interstitial H in amorphous InGaZnO4 (cooled at 3 K/ps) (168-atom sample no. 1, Fermi level at the conduction band minimum, against ½H2) was studied in r2SCAN (remark: a learned potential made the glass; not checked against measurements), where its E_f at the most stable site (q = +1) equals -1.20 eV and its formation energy of the charge -1 defect at its most stable site, with only hydrides counted in the -1 state equals 0.99 eV.